{"formula": "(110) RhZrAs surface", "sg": "F-43m, cubic", "case": "4.3 Å film", "xc": "PET-OMat-S (machine-learned potential)", "surface energy γ [J/m²]": 1.5}
{"formula": "Zn4CuMg5", "sg": "P4/mmm, tetragonal", "case": "neutral copper monovacancy, 40-atom cell, from the pure elements", "xc": "GGA-PBEsol", "formation enthalpy [eV]": 0.4}
{"formula": "CuMoZr2", "sg": "P4/mmm, tetragonal", "xc": "MACE-MPA-0 (machine-learned potential)", "average volume per atom [Å³ per atom]": 18}
{"formula": "AgTi3S6", "sg": "P-31c, trigonal", "case": "substitutional selenium on the sulfur site, 1 in 24", "xc": "r²SCAN", "density of states within about 0.4 eV of the Fermi energy [states/eV per atom]": 0.461}
{"formula": "SnPd5TeSe", "sg": "Cmmm, orthorhombic", "xc": "PET-OMat-S (machine-learned potential)", "remark": "doubtful: it includes the strain energy of another functional's geometry", "formation energy [eV atom⁻¹]": -0.4}
{"formula": "IrNb2Si2", "sg": "C2/m, monoclinic", "case": "substitutional bismuth on the silicon site (next to 1 Ir, 7 Nb and 1 Si), 1 in 12", "xc": "SCAN+rVV10", "density of states within about 0.4 eV of the Fermi energy [states/eV per atom]": 0.463}
{"formula": "(11-20) NiPd surface", "sg": "P3m1, trigonal", "case": "5.3 Å film", "xc": "MEAM (force field)", "surface energy γ [J/m²]": 1.7}
{"formula": "Ca3STe2", "sg": "P-3m1, trigonal", "case": "neutral oxygen at an interstitial site, 24-atom cell, from the pure elements", "xc": "MACE-MPA-0+D3(BJ) (machine-learned potential)", "remark": "doubtful", "formation enthalpy [eV]": -1.6}
{"formula": "(100) CrMo3C4 surface", "sg": "Imm2, orthorhombic", "case": "7.1 Å film", "xc": "GGA-PBEsol", "vacuum work function [eV]": 4.3}
{"formula": "Bi2Si3O9", "sg": "P6_3/m, hexagonal", "case": "substitutional gold on the silicon site, 1 in 6", "xc": "HISS", "calculated largest energy gap near the Fermi level [eV]": 2.303, "calculated highest occupied to lowest unoccupied eigenvalue gap [eV]": 2.029, "total spin moment m_s of the cell [μ_B]": 1, "highest spin moment of any atom [μ_B]": 0.316}
{"formula": "Ba2AuSb", "case": "(110) film, about 12 Å thick (on the ordered crystal's own axes), with As for the outermost Sb", "xc": "r²SCAN", "calculated bandgap energy [eV]": 0.7}
{"formula": "beta-MoGe2", "xc": "r²SCAN", "density of states within about 0.4 eV of the Fermi energy [states/eV per atom]": 0.202}
{"formula": "Sn5Ge6C", "sg": "Cm, monoclinic", "case": "neutral carbon self-interstitial, 36-atom cell", "xc": "r2SCAN+D3(BJ)-ATM", "density of states within about 0.4 eV of the Fermi energy [states/eV per atom]": 0.093}
{"formula": "(001) Au2BaSiSe4 surface", "sg": "I222, orthorhombic", "case": "12.4 Å film", "xc": "GGA-PBEsol", "EA [eV]": 3.9}
{"formula": "(010) Cd3SeTe2 surface", "sg": "Cc, monoclinic", "case": "6.7 Å film", "xc": "SOGGA", "calculated E_g (direct) [eV]": 1.388}
{"formula": "Ni4Mg3P4", "sg": "C2/m, monoclinic", "case": "neutral magnesium monovacancy (6-fold site), 33-atom cell", "xc": "r2SCAN+rVV10", "density of states within about 0.4 eV of the Fermi energy [states/eV per atom]": 0.404}